Calculated properties

formula & system & method & remark & result \\
\hline
interfacial Si dangling bond (O₂Si back-bonds) at the Si(110)/SiO$_{2}$ interface & 1.4 Å into the amorphous SiO2 from interface 1, total charge 0, reaction: Si-H + NH3 → Si-NH2 + H2 & HISS & one path at one site in one model; an end point may not be fully relaxed; more than one step, with one saddle converged; the path dips below its start; not checked against measurements & activation energy of the forward reaction 0.96 eV \\
amorphous In2O3 & O atom (bonded to 3 In; 3.07 Å from the defect) at an O vacancy with one H 2.6 Å away (charge -1; as H on metal; the missing O was bonded to 4 In; the metals nearest to the vacant site are In at 1.8 Å, In at 2.1 Å, In at 2.3 Å, In at 3.0 Å and In at 3.9 Å) & LAK on r²SCAN geometries & such values missed their lab check; a learned potential made the glass; it may ionize in a larger cell; metals trap two of the electrons, and in HSE06 such forms are almost never as stable as charge +1 & oxygen-17 quadrupolar coupling C_Q 4.73 MHz \\
amorphous gallium-zinc oxide (5:1 Ga:Zn) & Zn atom (bonded to 4 O; 2.56 Å from the defect) at interstitial H (charge +1; as a hydroxyl; nearest metals Ga at 2.4 Å, Zn at 2.6 Å, Ga at 2.6 Å, Zn at 3.1 Å and Ga at 3.1 Å) & r2SCAN & not checked against measurements; a learned potential made the glass; includes a lasting rearrangement of the glass; without the cell's charged background, about 0.2 eV higher per unit of positive charge; with the core hole its sign may differ & initial-state zinc 1s core-electron binding energy minus its mean value in the film without defects 0.16 eV; initial-state ΔBE(Zn 1s) vs. the same atom without the defect 0.17 eV \\
bixbyite Y$_{2}$O$_{3}$ & vanadium atom occupying an yttrium lattice site, charge -1, spin 3/2, on the Y site with 6 O at a mean 2.28 Å, about S6 symmetry, nucleus: V with 6 O at 2.27 Å, part of the defect and with the most spin & DD-PBE0 on HSE06 geometries & not checked against measurements & ⁵¹V quadrupolar coupling constant -0.70 MHz \\